crystal	space group	functional	result
YThAl₆	#187	r²SCAN	avg. Bader charge (Y) 1.49 e; avg. Bader charge (Th) 1.17 e; avg. Bader charge (Al) -0.44 e
CuMgF₆	#148	r²SCAN	avg. Bader charge (Cu) 1.87 e; avg. Bader charge (Mg) 1.81 e; avg. Bader charge (F) -0.61 e
SrNiIn₃	#107	r²SCAN	avg. Bader charge (Sr) 1.37 e; avg. Bader charge (Ni) -0.66 e; avg. Bader charge (In) -0.24 e
LiMgAlH₆	#150	r²SCAN	avg. Bader charge (Li) 0.88 e; avg. Bader charge (Mg) 1.69 e; avg. Bader charge (Al) 2.38 e; avg. Bader charge (H) -0.83 e
Tl₂Cu₂Zr₃S₈	#12	r²SCAN	avg. Bader charge (Tl) 0.70 e; avg. Bader charge (Cu) 0.44 e; avg. Bader charge (Zr) 2.17 e; avg. Bader charge (S) -1.10 e
SrSnCl₄	#119	r2SCAN+rVV10	avg. Bader charge (Sr) 1.63 e; avg. Bader charge (Sn) 1.36 e; avg. Bader charge (Cl) -0.75 e
LaAg₂IrO₆	#14	r²SCAN	avg. Bader charge (Ag) 0.78 e; avg. Bader charge (La) 2.17 e; avg. Bader charge (Ir) 2.36 e; avg. Bader charge (O) -1.02 e
Mn₂O(PO₄)	#2	r2SCAN+U	avg. Bader charge (Mn) 1.72 e; avg. Bader charge (P) 3.88 e; avg. Bader charge (O) -1.46 e
CuAl	#12	r²SCAN	avg. Bader charge (Cu) -1.13 e; avg. Bader charge (Al) 1.13 e
Y₃Zn₉Si₂	#71	r²SCAN	avg. Bader charge (Y) 1.63 e; avg. Bader charge (Zn) -0.37 e; avg. Bader charge (Si) -0.77 e
HgRu₂O₆	#162	r²SCAN	avg. Bader charge (Hg) 1.25 e; avg. Bader charge (Ru) 2.11 e; avg. Bader charge (O) -0.91 e
TaNbVRu	#216	r²SCAN	avg. Bader charge (Ta) 0.56 e; avg. Bader charge (Nb) 0.72 e; avg. Bader charge (V) 0.36 e; avg. Bader charge (Ru) -1.64 e
LaY₂PuS₄	#10	r²SCAN	avg. Bader charge (La) 1.51 e; avg. Bader charge (Y) 1.80 e; avg. Bader charge (Pu) 1.36 e; avg. Bader charge (S) -1.62 e
C₁₃H₁₂AgN₃O₃	#2	r2SCAN+rVV10	avg. Bader charge (Ag) 0.65 e; avg. Bader charge (C) 0.43 e; avg. Bader charge (O) -1.26 e; avg. Bader charge (N) -1.32 e; avg. Bader charge (H) 0.12 e
C₁₃H₁₃BrN₂O₂	#4	r2SCAN+rVV10	avg. Bader charge (C) 0.28 e; avg. Bader charge (H) 0.10 e; avg. Bader charge (O) -1.20 e; avg. Bader charge (N) -1.22 e; avg. Bader charge (Br) -0.09 e
Ge3SCl4	Cc	r2SCAN+rVV10	avg. Bader charge (Ge) 1.08 e; avg. Bader charge (S) -0.86 e; avg. Bader charge (Cl) -0.59 e